Calculated properties

## C6F8O4 [P-1], P = 6 GPa
HSE06+D3(BJ) results
lowest q = 0 optical phonon frequency ν_opt (minus sign if imaginary): 77.96 cm⁻¹

## Nb2Co4Pt3 [P-3m1]
GGA-PBEsol results
lowest q = 0 optical phonon frequency ν_opt (minus sign if imaginary): -114.4 cm⁻¹

## Nd2S2Te [I4/mmm]
PET-OMat-S (machine-learned potential) results
lowest q = 0 optical phonon frequency ν_opt (minus sign if imaginary): -42.91 cm⁻¹

## Hf3Pt5 [Pbam]
HSE06 hybrid DFT results
lowest q = 0 optical phonon frequency ν_opt (minus sign if imaginary): 25.57 cm⁻¹

## TiNb3C3 [R3m]
PET-MAD-S 1.6 (machine-learned potential) results
lowest q = 0 optical phonon frequency ν_opt (minus sign if imaginary): 89.45 cm⁻¹

## Mg4RuAg3 [P4/mmm]
PET-OMat-S (machine-learned potential) results
lowest q = 0 optical phonon frequency ν_opt (minus sign if imaginary): 62.42 cm⁻¹

## PdS [P63/mmc], -2% biaxial strain in the (0001) plane
MACE-MPA-0 (machine-learned potential) results
lowest q = 0 optical phonon frequency ν_opt (minus sign if imaginary): 71.02 cm⁻¹

## Na2In2S3Te [C2]
GGA-PBEsol results
lowest q = 0 optical phonon frequency ν_opt (minus sign if imaginary): 53.72 cm⁻¹
mean high-frequency relative permittivity: 5.204
direction-averaged n(0): 2.281

## C20H14F4O4 [P-1], at 2 GPa
r2SCAN+D3(BJ) results
lowest q = 0 optical phonon frequency ν_opt (minus sign if imaginary): 44.82 cm⁻¹

## Fe3Co4Ni5 [Pmm2]
PET-OMat-S (machine-learned potential) results
lowest q = 0 optical phonon frequency ν_opt (minus sign if imaginary): 113.9 cm⁻¹

## Pd2CuSn [P4/mmm], fixed Pd2AgSn cell
HSE06 hybrid DFT results
lowest q = 0 optical phonon frequency ν_opt (minus sign if imaginary): 57.31 cm⁻¹

## Sc2SbSe [R-3m]
GGA-PBEsol results
lowest q = 0 optical phonon frequency ν_opt (minus sign if imaginary): 143.5 cm⁻¹

## GaAlPAs [Pmm2], under biaxial strain of +1.5% in the (100) plane
GGA-PBEsol results
lowest q = 0 optical phonon frequency ν_opt (minus sign if imaginary): 96.19 cm⁻¹

## LaRe2B2 [I4/mmm]
PET-OMat-S (machine-learned potential) results
lowest q = 0 optical phonon frequency ν_opt (minus sign if imaginary): 66.28 cm⁻¹

## C4H12I4N2 [P-1], P = 4 GPa
GGA-PBEsol results
lowest q = 0 optical phonon frequency ν_opt (minus sign if imaginary): 50.70 cm⁻¹
mean high-frequency relative permittivity: 5.373
direction-averaged n(0): 2.318

## C3H20N4O10 [Fmm2], P = 4 GPa
rVV10 results
lowest q = 0 optical phonon frequency ν_opt (minus sign if imaginary): 60.70 cm⁻¹

## Fe10InSn [C2/m]
SevenNet-l3i5 (machine-learned potential) results
lowest q = 0 optical phonon frequency ν_opt (minus sign if imaginary): 42.54 cm⁻¹

## Lu2ScO2 [I4/mmm]
HSE06 hybrid DFT results
lowest q = 0 optical phonon frequency ν_opt (minus sign if imaginary): 77.78 cm⁻¹

## Sr4Ni3P [Pmm2]
PET-OMat-S (machine-learned potential) results
lowest q = 0 optical phonon frequency ν_opt (minus sign if imaginary): 48.68 cm⁻¹

## Zn4PbTe5 [R-3m]
PET-OMat-S (machine-learned potential) results
lowest q = 0 optical phonon frequency ν_opt (minus sign if imaginary): -58.94 cm⁻¹

## Lu3Sb2Te [P63/mmc]
PET-MAD-S 1.6 (machine-learned potential) results
lowest q = 0 optical phonon frequency ν_opt (minus sign if imaginary): 35.72 cm⁻¹

## CdPb4Se5 [I4/mmm]
r2SCAN meta-GGA results
lowest q = 0 optical phonon frequency ν_opt (minus sign if imaginary): -50.39 cm⁻¹

## C18H10Cl2 [P-1]
rVV10 results
lowest q = 0 optical phonon frequency ν_opt (minus sign if imaginary): 25.92 cm⁻¹

## Y2N3 [P-3m1]
DFT-LDA results
lowest q = 0 optical phonon frequency ν_opt (minus sign if imaginary): 99.99 cm⁻¹